DFT results

Cd3AlGa2Bi3Te3 (Cc) / r2SCAN+D4 / calculated bandgap energy: 0.00 eV
Pb5SnSe6 (P-3m1), uniaxial strain ε = +2% along [0001] / r2SCAN+rVV10 / calculated bandgap energy: 0.27 eV
Sn4Cd2S3Te3 (P3m1), same cell size and shape as Sn4Ge2S3Te3 / r2SCAN / calculated bandgap energy: 0.00 eV
orthorhombic SrSnO3 (Pnma), +5.4% shear strain between [001] and [010] / evGW0@r2SCAN / calculated bandgap energy: 4.09 eV; vs measured: unstrained SrSnO3 (Pnma): band gap 4.0 eV (approximate value)
In6AlSb7 (R3m) / evGW@r2SCAN (remark: doubtful: differences from other cells or methods may come from unequal k-meshes, smearings or other settings) / calculated bandgap energy: 0.66 eV
α-rhombohedral boron, ε_biax = +0.8% in the (11-20) plane / PBE0 / calculated bandgap energy: 2.72 eV; vs measured: unstrained B (phase not stated): band gap 1.56 eV
Ca6In2O (Fm-3m), (110) in-plane biaxial strain of +2%, no out-of-plane cell relaxation / r2SCAN / calculated bandgap energy: 0.00 eV
ZrPdSi (Pnma), ε_biax = +1.5% in the (001) plane / r2SCAN+D3(BJ) / calculated bandgap energy: 0.00 eV